{"compound": "H_i in a-In-Ga-Zn-O (In:Ga:Zn = 2:1:1)", "system": "Fermi level at the conduction band minimum, against ½H2", "method": "DD-PBE0", "remark": "a learned potential made the glass; not checked against measurements", "spread (σ) between samples of the formation energy at the lowest-energy site, charge state +1 [eV]": 0.15, "s.d. across samples of the lowest-energy-site defect formation energy (charge state -1, hydride-only data for charge state -1) [eV]": 0.16}
{"compound": "amorphous In-Ga-Zn-O (In:Ga:Zn = 1:3:6)", "system": "In atom (bonded to 6 O at 2.08 to 2.28 Å), defect-free, quenched sample 2", "method": "r2SCAN with semicore states", "remark": "such values missed their lab check, which had only other elements; a learned potential made the glass", "¹¹⁵In quadrupolar coupling constant C_Q [MHz]": 128}
{"compound": "the 180° domain wall on (31-40) in wurtzite BN", "system": "an IDB* with a kink every 3½ cells, whose step moves those kinks, at +4% biaxial strain across the polar axis", "method": "r2SCAN+rVV10", "remark": "not checked against measurements; small changes of the gap are unreliable", "calculated VBM–CBM gap (of a single domain, on the supercell's k-mesh) [eV]": 5.97, "calculated VBM–CBM gap (with the walls, on the supercell's k-mesh) [eV]": 5.89, "ΔEv (relative to single domain) [eV]": 0.00, "CBO relative to a single domain [eV]": -0.08}
{"compound": "wurtzite ZnO", "space_group": "P63mc", "system": "interstitial Ar", "method": "DD-RSH-CAM", "remark": "a lower state may be missing; the carriers may be the host's own; this method missed its lab check", "maximum stable charge state [e]": 1, "lowest value of q among the stable charge states [e]": 0.00}
{"compound": "gaseous RhF4⁻", "system": "triplet, anion of: rhodium tetrafluoride", "method": "PBE0-D3(BJ)//ωB97X-D3(BJ)", "remark": "the singlet is spin-contaminated, so the true gap is probably about twice this", "E(singlet) − E(triplet) [eV]": 0.42}
{"compound": "a shorted capacitor of tetragonal (P4mm) BaTiO3 (001) between Pt(001) electrodes", "system": "13 cation planes thick, ending in TiO2, fcc Pt strained to fit the film, abrupt single-domain model", "method": "HSE06 band edges on the r2SCAN+rVV10 line-up", "remark": "this method missed its lab check; carriers spilled into the film in r2SCAN+rVV10, so barriers and fields reflect a pinned band edge, not the interface", "electron barrier Φe at the interface with negative bound polarization charge [eV]": 0.63, "n-type SBH (polarization into the interface) [eV]": 0.10, "hole SBH at the interface on the tail side of the polarization vector [eV]": 2.68, "depth of the valence-band maximum below the electrode Fermi level (P toward the interface) [eV]": 3.21}
{"compound": "InGaZnO4 (amorphous, quench rate = 3 K/ps)", "system": "In atom (neighbours O at 2.09, 2.14, 2.15, 2.18 and 2.31 Å; nearest metal Ga at 3.06 Å; 2.05 Å from the defect) at an O vacancy (charge +1; the missing O was bonded to 2 In and 1 Zn; nearest metals In at 2.0 Å, In at 2.1 Å, Zn at 2.1 Å, Ga at 2.9 Å and Zn at 3.4 Å)", "method": "HSE06 on r2SCAN geometries", "remark": "a learned potential made the glass; this form is never the stable one in HSE06", "local s spin magnetization inside the PAW sphere [electrons]": 0.034, "np↑ − np↓ within the atomic PAW sphere [electrons]": 0.022, "d-projected spin population within the atomic PAW sphere [electrons]": 0.009}
{"compound": "Si(110) surface with each topmost Si atom capped by one hydrogen atom", "system": "BCl3 adsorbed, 1.25 nm² cell", "method": "transition-state theory on optB88-vdW//r2SCAN+rVV10", "remark": "not checked against measurements", "base-10 logarithm of the rate constant for desorption of the intact molecule in s⁻¹ at 150 °C": 12.0, "base-10 logarithm of the rate constant for desorption of the intact molecule in s⁻¹ at 250 °C": 12.6, "base-10 logarithm of the rate constant for desorption of the intact molecule in s⁻¹ at 350 °C": 13.0}